Computed values

crystal; symmetry; system; method; remark; result
gaseous tetrakis(isocyanato)silane (Si(NCO)4); -; "C atom (bonded to O and N; one of 4 alike), isolated molecule"; r2SCAN ΔSCF on r2SCAN+rVV10 geometries; -; "C 1s XPS binding energy on the vacuum scale with single-line experimental calibration 295.65 eV; C 1s BE shift from C with 4 bonded H neighbors in CH4 vapor 4.81 eV; C 1s BE shift, initial-state part (reference: C bonded to 4 H in gas-phase CH4) 5.09 eV; C 1s final-state shift (screening part only) vs. C bonded to 4 H in CH4(g) -0.28 eV"
cubic ZnTe; -; In on the Zn site; DD-RSH-CAM; this method missed its lab check; "most positive stable charge state 1 e; q_min (lowest stable charge state) -1 e"
amorphous indium gallium zinc oxide with an atomic ratio of In:Ga:Zn = 2:1:2; -; "O atom (bonded to 2 In and 1 Zn; 3.10 Å from the defect) at interstitial H (charge -1; as a hydroxyl; nearest metals Zn at 2.3 Å, In at 2.5 Å, Zn at 2.5 Å, In at 2.6 Å and Ga at 2.7 Å)"; r2SCAN; "not checked against measurements; a learned potential made the glass; it may ionize in a larger cell; metals trap two of the electrons, and in HSE06 such forms are almost never as stable as charge +1; includes a lasting rearrangement of the glass; without the cell's charged background, about 0.2 eV higher per unit of positive charge; with the core hole its sign may differ"; "O 1s binding energy shift without final-state effects, relative to the O average in the defect-free film -0.41 eV; initial-state oxygen 1s core-electron binding energy minus that of the same atom without the defect -0.18 eV"
bare Rh(111) slab; -; "C atom (bonded to 3 H and C; one of 2 alike) of intact adsorbed AlMe2(OiPr), coverage 1.01 per nm²"; RPBE ΔSCF on r2SCAN+rVV10 geometries; "its lab check passed, but had no case like this; partly dissociated, with a bond stretched by over 18%; at best metastable, as a reacted form is lower"; E_B(C 1s) (E_F = 0, calibrated to one experimental line) 284.33 eV
NiSi; Pnma; Cu on Ni's site; PBEsol; not checked against measurements; "formation energy relative to the most stable Cu site in the extreme Ni-rich limit, where a native defect has zero formation energy 1.55 eV; formation energy relative to the most stable Cu site in the extreme Si-rich limit, where a native defect has zero formation energy 0.00 eV; formation energy relative to the most stable Cu site, at the midpoint of the chemical potential range 0.00 eV"
H interstitial in amorphous In-Ga-Zn-O (In:Ga:Zn = 2:1:1); -; charge -1, with H bonded to In at 1.79 Å, Zn at 1.95 Å, and 2.47 Å from the nearest O; r2SCAN; "a learned potential made the glass; this method's wavenumbers just missed their lab check"; "highest-frequency H vibrational mode (harmonic) 1654 cm⁻¹; Bader charge of H -0.42 e"
wurtzite ZnO; P63mc; vacancy of Zn next to interstitial H, in its lowest form at each charge; HSE06; not checked against measurements; "charge-state +1 relaxation volume, Fermi level pinned to the valence band edge 6.3 Å3; relaxation volume ΔV_rel of the +1 charge state, Fermi energy at the conduction band edge 8.8 Å3; dE_f/dε_∥ ((001) biaxial strain, tension positive, charge state +1, E_F = E_VBM) -96 meV/%; strain derivative of the defect formation energy for uniaxial stress along [100] (tensile strain positive), charge state +1, E_F at the VBM, minimum over defect orientations -28 meV/%; maximum strain derivative of the defect formation energy over orientations, uniaxial tension along [100], charge state +1, Fermi level at the VBM -25 meV/%"
EtCp adsorbed on Ru(10-15); -; -; rev-vdW-DF2; -; "total net Bader charge summed over the adsorbate atoms -0.38 e; Δφ on adsorption at 1.35 nm² per adsorbate -0.65 eV; highest harmonic wavenumber of the adsorbate 3098 cm⁻¹"
short-circuited Pt(001)/PbTiO3(001)/Pt(001) capacitor with a tetragonal P4mm film; -; 17 cation planes thick, ending in PbO, fcc Pt strained to fit the film, abrupt single-domain model, with Sr in place of all the outermost cations at its top interface; RPBE on r2SCAN+rVV10 geometries; "not checked against measurements; carriers spilled into the film in r2SCAN+rVV10, so barriers and fields reflect a pinned band edge, not the interface"; interface-averaged electron Schottky barrier in the up-polarized state minus that in the down-polarized state -0.72 eV
a-InGaZnO4 (cooling rate 3 K/ps); -; "O atom (bonded to 2 In and 1 Zn; 3.84 Å from the defect) at an O vacancy (charge +2; the missing O was bonded to 2 In and 1 Zn; nearest metals In at 2.2 Å, Zn at 2.5 Å, Ga at 2.9 Å, In at 3.4 Å and Zn at 3.5 Å)"; LAK on r2SCAN geometries; "such values missed their lab check; a learned potential made the glass"; ¹⁷O quadrupole coupling constant (C_Q) 5.06 MHz
perovskite-phase SrTiO3 with La occupying 1 of the Sr sites and Sc occupying 1 of the Ti sites in 8 formula units; -; one quasi-random cell, stress-free, space group R3, pseudocubic axes a ≤ b ≤ c, single domain at 0 K and fixed strain; r2SCAN+rVV10 with PBEsol's Born charges and ε∞; "this method missed its lab check; a very soft mode makes the permittivity uncertain along one axis; the cell is polar, so this may be a frozen ferroelectric's response; omits the quantum motion that keeps real SrTiO3 non-polar"; "average static dielectric constant 129; static relative permittivity along the a axis 129; static κ along the b axis 129; static ε_r along c 129"
diamond-cubic Ge; -; substitutional Au; HSE06; -; "r_min(Au–Ge), charge state q = +1 2.44 Å; off-center distance of the Au dopant, charge state +1 0.14 Å; r_min(Au–Ge), charge state q = 0 2.43 Å; off-center distance of the Au dopant, charge state 0 0.11 Å; r_min(Au–Ge), charge state q = -1 2.42 Å; off-center distance of the Au dopant, charge state -1 0.04 Å"
surface reaction *BH → *B + *H on the Mo(110) surface already carrying 23.2 boron atoms per nm²; -; 1.12 nm² cell; optB88-vdW//rev-vdW-DF2; not checked against measurements; ΔE_r (each adsorbed species calculated separately) -0.40 eV
reaction AlCpCl* → Al(Cp)* + Cl* on Al-terminated Al3Ta(110); -; -; RPBE//rev-vdW-DF2; -; E_TS − E_IS, with the adsorbed reactant as initial state 0.35 eV
baddeleyite-type HfO2; -; Co in an interstitial position, charge +1, spin 1, about Ci symmetry, nucleus: Hf with 7 O at 2.08 to 2.26 Å and 1 Co at 2.48 Å, 2.48 Å from the atom with the most spin, mean of 2 alike; r2SCAN on HSE06 geometries; "hardly checked against measurements for such a metal; the isotropic part lacks core polarization"; "Hf-177 isotropic HFCC -5.01 MHz; ¹⁷⁷Hf dipolar HFC A_dip (A∥ = A_iso + 2A_dip) -0.32 MHz"
gaseous SbBr⁻; -; doublet, anion of: antimony monobromide; ωB97X-D3(BJ); -; R_Sb–Br 2.602 Å
aqueous-phase scission of the Si-O linkage by OH⁻ in the Si(CH3)2(OH)-OSiH3 cluster representing an organosilicate low-κ dielectric; -; 3 further explicit waters, etchant at 1 mol/L, associative path; LC-ωPBE-D3(BJ)/SMD//B3LYP-D4; "this method missed its lab check; the change with temperature is unreliable"; per-bond log10 TST rate (rate in s⁻¹) for 1 M etchant at T = 80 °C 1.3
amorphous InZnO_x (In/Zn = 1/3); -; "O atom (bonded to 3 In and 2 Zn; to 3 In and 1 Zn without the defect; 3.13 Å from the defect) at an O vacancy (charge +2; the missing O was bonded to 2 In and 2 Zn; nearest metals In at 2.1 Å, Zn at 2.6 Å, Zn at 2.6 Å, In at 2.7 Å and Zn at 3.2 Å)"; r2SCAN; "such values missed their lab check; a learned potential made the glass; includes a lasting rearrangement of the glass; the sign means little, as η is near 1"; "¹⁷O quadrupole coupling constant (C_Q) -3.15 MHz; η (EFG) 0.93"
a single Cu adatom at an A step (with a square microfacet), with In in every second site of its edge, of Cu(111); -; -; transition-state theory on r2SCAN+rVV10; "this method missed its lab check on barriers; the adatom is metastable, as it's lower once it enters or rearranges the surface; the added element's arrangement is assumed"; "downhill hop rate across the step edge, per path, 25 °C 180 s⁻¹; downhill hop rate across the step edge, per path, 100 °C 23000 s⁻¹; downhill hop rate across the step edge, per path, 250 °C 6e+06 s⁻¹; downhill hop rate across the step edge, per path, 400 °C 1.3e+08 s⁻¹"
amorphous SiO2 with 4.1 Si-CH3 per nm²; -; reaction aniline → NHPh* + H* (by N-H scission, opening one of the surface's Si-O bonds), 1.45 nm² cell; r2SCAN+rVV10; "this method missed its lab check on barriers; may include the release of crowding strain; one patch of a glass that a learned potential made; the saddle covers only part of the step; the slab may have a lower form"; "surface reaction barrier starting from the adsorbed state 1.28 eV; transition-state level, with the zero of energy at the separated reactants 0.45 eV"
gaseous W(CO)3(NH3)⁺; -; doublet, cation of: amminetricarbonyltungsten; ωB97X-D3(BJ); -; largest C–W–N bond angle 167 °
a-SiO2 (1 OH per 6 Si, Si36O75H6 supercell); -; one NH3 molecule; transition-state theory on r2SCAN+rVV10; "not checked against measurements; the glass is a bond-switching model; may hold only below about 10^-1 Pa; uncertain by an order of magnitude or more; a real film may be far more permeable; in some cells what the saddle joins is unconfirmed, or the barrier is only a lower bound for its path, or a lower path may be missing, or one of the path's saddles is unconfirmed, so the barrier may be too low"; log10 of the permeation coefficient in mol/(m·s·Pa) (low-pressure limit, 25 °C, median of 5 cells) -22.3
bare TiN(100); -; "reaction Ta(NMe2)5 → C10H29N5Ta* + H* (by C-H scission, with the H going to the surface's N; Ta(NMe2)5 = pentakis(dimethylamido)tantalum), 1.16 nm² cell"; RPBE//r2SCAN+rVV10; not checked against measurements; final-state energy with products adsorbed, relative to reactants at infinite separation 3.17 eV
single Ni atom on freestanding monolayer 1H-WSe2 with one W and three adjacent Se atoms removed from the upper face; -; -; r2SCAN+rVV10; this method missed its lab check; "adsorption energy at the most stable site, relative to the isolated atom (positive = bound) 5.02 eV; energy change on moving one Ni atom from the bulk to its most stable site -0.17 eV; energy of the lowest-energy site referenced to the adatom on the pristine sheet -2.42 eV"